titanium trialuminide [I4/mmm, #139], tetragonal D0_22, Ti excess of 0.2 at.% by RPBE + transition-state theory with r2SCAN vibrations (remark: the same calculation in r2SCAN missed its lab check on diffusion in compounds; a lower path may exist) => diffusion activation energy Q in the c direction at 300 °C for net transport of entire formula units (not tracer diffusion) 3.23 eV, log10 Dc of whole formula units (Dc in cm²/s, net transport along c, not tracer) at 100 °C -45.3, log10 Dc of whole formula units (Dc in cm²/s, net transport along c, not tracer) at 300 °C -30.1, log10 Dc of whole formula units (Dc in cm²/s, net transport along c, not tracer) at 400 °C -25.9
zirconium nitride [Fm-3m, #225], Li diffusion via vacancies, Zr-site substitutional–vacancy pair, vacancy also on the Zr site by optB86b-vdW on r2SCAN geometries (remark: the same calculation in r2SCAN missed its lab check) => Q at fixed vacancy concentration 3.42 eV
polar Pca2₁ phase of ZrO2 with 6.25 cat.% Sc and compensating vacancies on 1.56% of O sites, coherently strained (001) film, +2% biaxial, disorder represented by one Zr30Sc2O63 quasirandom cell, single ferroelectric domain, 1-axis long, 3-axis parallel to the fluorite-referenced polarization by DFT-r2SCAN (remark: not checked against measurements) => effective d33 of a film clamped by its substrate, along the film normal -5.64 pm/V
amorphous mixed oxide of indium, gallium and zinc in the atomic proportions 2:1:1, O atom (bonded to 3 In and 1 Ga at 2.01 to 2.27 Å), non-defective cell, melt-quench realization 4 by LAK on r2SCAN geometries (remark: such values missed their lab check; a learned potential made the glass; the sign means little, as η is near 1) => ¹⁷O C_Q -1.95 MHz
amorphous InGaZnO4, In atom (neighbours O at 2.08, 2.10, 2.14, 2.17 and 2.20 Å; nearest metal Ga at 3.04 Å; 5.9 Å from the defect) at an O vacancy holding one H (charge 0; as H on metal; the missing O was bonded to 1 In, 1 Ga and 1 Zn; nearest metals Ga at 1.8 Å, In at 2.0 Å, Zn at 2.5 Å, Zn at 2.8 Å and Ga at 3.6 Å) by LAK on r2SCAN geometries (remark: a learned potential made the glass; it may ionize in a larger cell; this form is never the stable one in HSE06) => s contribution to the local spin moment in the PAW sphere 0.003 electrons, on-site p spin magnetisation within the PAW radius 0.001 electrons, d contribution to the atomic spin moment inside the PAW sphere 0.000 electrons
(Y_Hf, V_O) defect pair at the 180° domain wall parallel to (100) in the polar orthorhombic Pca2₁ phase of HfO2, with tetragonal displacements continuing across the wall and no slip of the polar layers, defect associate of charge +1 occupying (0.5, 0, 0.5) and (0.25, -0.25, 0.75) in reduced coordinates of the nonpolar parent, 3-fold coordinated oxygen site, 51 Å² of wall per associate by PBEsol on r2SCAN+rVV10 geometries (remark: not checked against measurements; uncorrected for its images' field, which can attract the wall) => energy difference between the two domains (absolute value) 0.137 eV
gas-phase reaction WF4 + NH3 → WF3(NH2) + HF by PBE0-D3(BJ) (remark: not checked against measurements) => ΔH_rxn at 298 K 39.1 kJ/mol, entropy change of the reaction at 298 K and 1 bar 1 J/(mol K)
gaseous Pd(allyl)(OH), name: (allyl)(hydroxo)palladium by ωB97X-D3(BJ) => zero-point vibrational energy 2.307 eV